Formula & Case & Method & Wiberg bond order between the central Si and the leaving As & Intrinsic atomic orbital partial charge on the central silicon atom [e] & IAO atomic charge on the departing As atom [e] \\
\hline
the second transition state in the aqueous cleavage of the Si-As bond of SiH2(OH)-AsH2 (a cluster model of arsenic-doped silicon) by OH⁻ with N(CH3)4⁺ & 3 further explicit waters, etchant at 1 mol/L, its parts already together, associative path; at this point: Si-As breaks & ωB97M-V/SMD//B3LYP-D4 & 0.32 & 1.27 & -0.62 \\